At the DFT (r2SCAN) level, YScO2S [P4mm, #99] shows a static dielectric constant κ of 13.
At the r2SCAN and PBEsol+U level, MnIn2AlS6 [C2/c, #15] shows a static dielectric constant κ of 21.
According to r2SCAN+U and HSE06, In3MoO7 [P2_1, #4] has a static dielectric constant κ of 37.
According to DFT (r2SCAN), CdBeSe2 [Cm, #8] has a static dielectric constant κ of 9.
According to r2SCAN+U and HSE06, AgFeSi2O6 [C2/c] has a static dielectric constant κ of 10.
At the r2SCAN and r2SCAN+rVV10 level, YAgTeSe [P2_1, #4] shows a static dielectric constant κ of 18.
According to DFT (r2SCAN), CaAgSeF [P4/nmm, #129] has a static dielectric constant κ of 19.
According to DFT (r2SCAN), CaBe(PO4)F [P2_1/c, #14] has a static dielectric constant κ of 7.
At the DFT (r2SCAN) level, Ho3Al5O12 [Ia-3d] shows a static dielectric constant κ of 11.
According to DFT (r2SCAN), CsAs4F13 [I-4, #82] has a static dielectric constant κ of 10.
At the r2SCAN+U and HSE06 level, SrFeTi(PO4)3 [R3c, #161] (remark: has imaginary modes) shows a static dielectric constant κ of 13.
At the DFT (r2SCAN) level, NaAlMo2O8 [C2/c, #15] shows a static dielectric constant κ of 8.
According to r2SCAN+U and HSE06, CaCoF6 [R-3] has a static dielectric constant κ of 6.
According to r2SCAN+U and HSE06, Rb2UF6 [Cmcm, #63] (remark: has imaginary modes) has a static dielectric constant κ of 8.
At the DFT (r2SCAN) level, kyanite-type Al2GeO5 [P-1, #2] shows a static dielectric constant κ of 9.
According to r2SCAN and r2SCAN+rVV10, NaBr·2H2O [P2_1/c, #14] has a static dielectric constant κ of 5.
At the DFT (r2SCAN) level, Sr2GaAlS5 [Cmc21] shows a static dielectric constant κ of 14.
At the r2SCAN and r2SCAN+rVV10 level, Ba2Hf3Se8 [C2/m, #12] shows a static dielectric constant κ of 19.
According to r2SCAN and r2SCAN+rVV10, ZnGa2Te2Se2 [C2, #5] has a static dielectric constant κ of 11.
According to DFT (r2SCAN), KBrF4 [I4/mcm, #140] has a static dielectric constant κ of 6.
According to r2SCAN+U and HSE06, WSi2O6 [C2/c, #15] has a static dielectric constant κ of 8.
According to r2SCAN+U and HSE06, Sr3LaMn2W2O12 [P1, #1] has a static dielectric constant κ of 26.
According to r2SCAN and r2SCAN+rVV10, SrGa2Te4 [Cccm] has a static dielectric constant κ of 12.
According to DFT (r2SCAN), LiTaF6 [R-3, #148] has a static dielectric constant κ of 6.
According to r2SCAN and r2SCAN+rVV10, Ga2TeSe2 [Cc, #9] has a static dielectric constant κ of 11.
According to DFT (r2SCAN), BaTi(AsO4)2 [C2/m] has a static dielectric constant κ of 17.
According to DFT (r2SCAN), Ca4Hf4O11 [Pm, #6] has a static dielectric constant κ of 34.
At the r2SCAN and HSE06 level, Ba3SrRu2O9 [C2/c, #15] shows a static dielectric constant κ of 23.
At the r2SCAN and r2SCAN+rVV10 level, Mg4CdTe5 [P3m1] shows a static dielectric constant κ of 8.
At the DFT (r2SCAN) level, La2Te4O11 [C2/c] shows a static dielectric constant κ of 21.
According to r2SCAN+U and HSE06, AuV2O6 [P-1, #2] has a static dielectric constant κ of 12.
At the r2SCAN+U level, La2CoAlO6 [R-3, #148] shows a static dielectric constant κ of 24.